Calculated properties

Within optPBE-vdW, a Ge-for-As substitution in orthorhombic ZnSiPAs (I2₁2₁2₁) (substituted fraction x = 1/8) (remark: doubtful) is found to have a net μ_spin per cell of 0.180 μB and a largest atomic spin magnetic moment of 0.043 μB.

Within rev-vdW-DF2, a neutral Mo vacancy (site 2 of 3) in Mo3VSeTe7 (P3m1) (36-atom cell) (remark: doubtful: the moment doesn't fit the electron count, so bands are partly filled on this k-mesh) is found to have a net μ_spin per cell of 3.364 μB and a largest atomic spin magnetic moment of 0.878 μB.

A W-for-Si substitution in akimotoite (MgSiO₃) (R-3) (substituted fraction x = 1/8) was studied in LAK, where its net μ_spin per cell equals 2 μB and its largest atomic spin magnetic moment equals 1.566 μB.

Within r2SCAN, a neutral Al antisite on the P site (site 2 of 3) in orthorhombic Al₇P₆As (Imm2) (28-atom host supercell) (remark: doubtful: the moment doesn't fit the electron count, so bands are partly filled on this k-mesh) is found to have a net μ_spin per cell of 1.333 μB and a largest atomic spin magnetic moment of 0.223 μB.

A N-for-O substitution (next to 1 Ge) in tetragonal U₂SiGeO₈ (I-4) (doped with 6.25% nitrogen) was studied in AK13, where its net μ_spin per cell equals 6.998 μB and its largest atomic spin magnetic moment equals 1.938 μB.

Within PBEsol, a Ge-for-P substitution (site 1 of 8) in monoclinic In₅Al₃P₈ (Cm) (substituted fraction x = 1/16) (remark: doubtful: the moment doesn't fit the electron count, so bands are partly filled on this k-mesh) is found to have a net μ_spin per cell of 0.556 μB and a largest atomic spin magnetic moment of 0.126 μB.

Within r2SCAN+D3(BJ), a Nb-for-Sn substitution in chalcopyrite ZnSnSb₂ (substituted fraction x = 1/8) is found to have a net μ_spin per cell of 1 μB and a largest atomic spin magnetic moment of 0.849 μB.

Within PBEsol, a neutral interstitial H atom in tetragonal Fr₂KNiF₆ (I4/mmm) (30-atom host supercell) (remark: doubtful: the moment doesn't fit the electron count, so bands are partly filled on this k-mesh) is found to have a net μ_spin per cell of 4.306 μB and a largest atomic spin magnetic moment of 1.728 μB.

A Cr-for-Cu substitution (site 1 of 2) in monoclinic Cu₂SiS₃ (Cc) (doped with 25% chromium) was studied in LDA, where its net μ_spin per cell equals 5 μB and its largest atomic spin magnetic moment equals 3.606 μB.

Within r2SCAN+rVV10, an In-for-vanadium substitution in monoclinic SrVSi₂O₇ (P2₁/m) (substituted fraction x = 1/4) is found to have a net μ_spin per cell of 2 μB and a largest atomic spin magnetic moment of 0.560 μB.

A Fe-for-Si substitution in α-cristobalite SiO₂ (doped with 25% iron) was studied in SCAN+rVV10, where its net μ_spin per cell equals 4 μB and its largest atomic spin magnetic moment equals 3.233 μB.

Within r2SCAN, a neutral La antisite on the Zr site (site 2 of 2) in rhombohedral La₄Zr₃O₁₂ (R-3) (38-atom host supercell) is found to have a net μ_spin per cell of 1 μB and a largest atomic spin magnetic moment of 0.284 μB.

Within r2SCAN, a Cr-for-Ta substitution in trigonal HfZrTaS₆ (P3m1) (substituted fraction x = 1/4) (remark: doubtful) is found to have a net μ_spin per cell of 3.207 μB.

Within HISS, a neutral native Sb interstitial in orthorhombic Ra₂MgSb₂ (Ibam) (30-atom host supercell) is found to have a net μ_spin per cell of 1 μB and a largest atomic spin magnetic moment of 0.365 μB.

Within r2SCAN+rVV10, a Pb-for-In substitution in rhombohedral YTl₂InBr₆ (R3) (substituted fraction x = 1/4) is found to have a net μ_spin per cell of 1 μB and a largest atomic spin magnetic moment of 0.341 μB.

Within r2SCAN, an Al-for-Hg substitution in monoclinic Ag₂HgGeS₂Se₂ (C2) (substituted fraction x = 1/4) (remark: doubtful) is found to have a net μ_spin per cell of 0.222 μB and a largest atomic spin magnetic moment of 0.021 μB.